{"formula": "monoclinic CdCu2SSe2SiTe", "sg": "#8", "xc": "r2SCAN", "direction-averaged hole mass m_h (harmonic mean) [m_e]": 0.321, "highest zone-center phonon frequency of the computed cell [cm⁻¹]": 454.4, "mixing energy relative to Cu2CdSiSTe3 and Cu2CdSiSSe3 in the Cm structure [meV atom⁻¹]": 6.716}
{"formula": "Cs2RuO2Cl4", "sg": "I4/mmm", "xc": "TASK", "direction-averaged hole mass m_h (harmonic mean) [m_e]": 3.993}
{"formula": "orthorhombic AsAu2Cs4P", "sg": "#38", "xc": "r²SCAN+D4", "direction-averaged hole mass m_h (harmonic mean) [m_e]": 0.907}
{"formula": "monoclinic BaCd2Pb3S6", "sg": "#12", "xc": "WC", "remark": "doubtful", "direction-averaged hole mass m_h (harmonic mean) [m_e]": 0.512}
{"formula": "orthorhombic ClIRb2", "sg": "#38", "xc": "r2SCAN", "direction-averaged hole mass m_h (harmonic mean) [m_e]": 1.925, "highest zone-center phonon frequency of the computed cell [cm⁻¹]": 113.9, "mixing energy relative to RbI and RbCl in the P63/mmc structure [meV atom⁻¹]": 23.88}
{"formula": "triclinic Cd6S2SeTe3", "sg": "#1", "xc": "PBEsol", "direction-averaged hole mass m_h (harmonic mean) [m_e]": 0.166, "isotropic shear modulus μ (Hill approximation) [GPa]": 15.33, "modulus of elasticity (Hill average) [GPa]": 41.60, "Poisson's ratio (Voigt–Reuss–Hill average)": 0.357, "polycrystalline longitudinal sound velocity [km s⁻¹]": 3.512}
{"formula": "K3Na2AgTe3", "sg": "Amm2", "xc": "r²SCAN+D4", "direction-averaged hole mass m_h (harmonic mean) [m_e]": 0.560}
{"formula": "orthorhombic AuBr2Cs2IRb2", "sg": "#65", "xc": "r²SCAN+D3(BJ)", "remark": "doubtful", "direction-averaged hole mass m_h (harmonic mean) [m_e]": 1.618}
{"formula": "monoclinic Al2Au2S3Se", "sg": "#8", "xc": "LDA", "remark": "doubtful", "direction-averaged hole mass m_h (harmonic mean) [m_e]": 0.610}
{"formula": "trigonal H6IrNaPb", "sg": "#156", "xc": "rSCAN", "direction-averaged hole mass m_h (harmonic mean) [m_e]": 1.337}
{"formula": "tetragonal CaO6PtSrTi", "sg": "#82", "xc": "LAK", "remark": "doubtful", "direction-averaged hole mass m_h (harmonic mean) [m_e]": 1.912}
{"formula": "rhombohedral BaCl6In2Pb", "sg": "#146", "xc": "WC", "direction-averaged hole mass m_h (harmonic mean) [m_e]": 2.863}
{"formula": "trigonal AgF6GaSn", "sg": "#143", "xc": "r²SCAN+rVV10", "remark": "doubtful", "direction-averaged hole mass m_h (harmonic mean) [m_e]": 4.293}
{"formula": "rhombohedral Cd2S7Zn5", "sg": "#160", "xc": "r2SCAN", "direction-averaged hole mass m_h (harmonic mean) [m_e]": 0.613}
{"formula": "trigonal CsHgI6In", "sg": "#149", "xc": "PBEsol", "remark": "doubtful", "direction-averaged hole mass m_h (harmonic mean) [m_e]": 2.503}
{"formula": "monoclinic AlLu2O6Sc", "sg": "#12", "xc": "r²SCAN+D3(BJ)-ATM", "direction-averaged hole mass m_h (harmonic mean) [m_e]": 1.293}